Computed values

crystal  symmetry  theory  result
Rh3Pd2  R-3m  r²SCAN  unscreened plasma energy of free electrons 7.04 eV; least unscreened plasma energy over polarisations 6.00 eV; lowest plasmon 8.53 eV; plasmonic quality −ε1/ε2 at 633 nm 1.2; sunlight absorbed by an opaque piece 17 %; daylight through a 10 nm film 13 %
Mn2CrAl  Fm-3m  r²SCAN  unscreened plasma energy of free electrons 3.97 eV; lowest plasmon 15.45 eV; sunlight absorbed by an opaque piece 49 %; daylight through a 10 nm film 38 %; mean interband ε2 from 800 to 2500 nm 23
AlAs2Ni8  Immm, #71  r²SCAN  unscreened plasma energy of free electrons 3.55 eV; least unscreened plasma energy over polarisations 2.84 eV; lowest plasmon 18.99 eV; plasmonic quality −ε1/ε2 at 633 nm 0.41; sunlight absorbed by an opaque piece 38 %; daylight through a 10 nm film 29 %
Ta12W  R-3m, #166  r²SCAN  unscreened plasma energy of free electrons 2.56 eV; least unscreened plasma energy over polarisations 2.20 eV; lowest plasmon 21.57 eV; sunlight absorbed by an opaque piece 39 %; daylight through a 10 nm film 15 %; width of hyperbolic range 0.00 eV
CaSrZn2  Amm2, #38  r²SCAN  unscreened plasma energy of free electrons 4.57 eV; least unscreened plasma energy over polarisations 3.06 eV; lowest plasmon 10.02 eV; plasmonic quality −ε1/ε2 at 633 nm 1.4; sunlight absorbed by an opaque piece 28 %; daylight through a 10 nm film 50 %
AgCa2Ga  Fm-3m, #225  r²SCAN  unscreened plasma energy of free electrons 5.51 eV; lowest plasmon 11.05 eV; plasmonic quality −ε1/ε2 at 633 nm 0.41; sunlight absorbed by an opaque piece 34 %; daylight through a 10 nm film 45 %; mean interband ε2 from 800 to 2500 nm 19
Sb5Ti10Zn  I422, #97  r²SCAN  unscreened plasma energy of free electrons 2.10 eV; least unscreened plasma energy over polarisations 1.57 eV; lowest plasmon 17.61 eV; sunlight absorbed by an opaque piece 47 %; daylight through a 10 nm film 34 %; width of hyperbolic range 0.00 eV
AgAl5La6  Cmmm, #65  r²SCAN  unscreened plasma energy of free electrons 2.34 eV; least unscreened plasma energy over polarisations 2.27 eV; lowest plasmon 11.74 eV; plasmonic quality −ε1/ε2 at 633 nm 0.08; sunlight absorbed by an opaque piece 40 %; daylight through a 10 nm film 19 %
SrAg2InAl  Imm2  r²SCAN  unscreened plasma energy of free electrons 5.22 eV; least unscreened plasma energy over polarisations 4.84 eV; lowest plasmon 10.74 eV; plasmonic quality −ε1/ε2 at 633 nm 0.64; sunlight absorbed by an opaque piece 33 %; daylight through a 10 nm film 26 %
CHfInTi  P-6m2, #187  r²SCAN  unscreened plasma energy of free electrons 3.85 eV; least unscreened plasma energy over polarisations 1.85 eV; lowest plasmon 14.79 eV; sunlight absorbed by an opaque piece 48 %; daylight through a 10 nm film 25 %; width of hyperbolic range 0.00 eV
Ca2Pt4AlSi3  P-4m2  r²SCAN  unscreened plasma energy of free electrons 4.56 eV; least unscreened plasma energy over polarisations 2.74 eV; lowest plasmon 17.53 eV; plasmonic quality −ε1/ε2 at 633 nm 0.84; sunlight absorbed by an opaque piece 34 %; daylight through a 10 nm film 39 %
Hf2PtV3  R-3m, #166  r²SCAN  unscreened plasma energy of free electrons 3.18 eV; least unscreened plasma energy over polarisations 2.57 eV; plasmonic quality −ε1/ε2 at 633 nm 0.20; sunlight absorbed by an opaque piece 37 %; daylight through a 10 nm film 16 %; mean interband ε2 from 800 to 2500 nm 52
Nb6OsPt  Pm-3, #200  r²SCAN  unscreened plasma energy of free electrons 3.81 eV; lowest plasmon 22.51 eV; plasmonic quality −ε1/ε2 at 633 nm 0.21; sunlight absorbed by an opaque piece 33 %; daylight through a 10 nm film 12 %; mean interband ε2 from 800 to 2500 nm 66
Se3Te4Y8Zn  R-3m, #166  r²SCAN+rVV10  unscreened plasma energy of free electrons 2.82 eV; least unscreened plasma energy over polarisations 2.32 eV; lowest plasmon 15.89 eV; plasmonic quality −ε1/ε2 at 633 nm 0.04; sunlight absorbed by an opaque piece 55 %; daylight through a 10 nm film 59 %
AlMg2Zn3  R-3m, #166  r²SCAN  unscreened plasma energy of free electrons 6.87 eV; least unscreened plasma energy over polarisations 6.80 eV; lowest plasmon 12.72 eV; plasmonic quality −ε1/ε2 at 633 nm 1.1; sunlight absorbed by an opaque piece 18 %; daylight through a 10 nm film 12 %
Cu4MgZr3  I4/mmm, #139  r²SCAN  unscreened plasma energy of free electrons 3.28 eV; lowest plasmon 13.80 eV; sunlight absorbed by an opaque piece 44 %; daylight through a 10 nm film 33 %; width of hyperbolic range 0.00 eV; mean interband ε2 from 800 to 2500 nm 38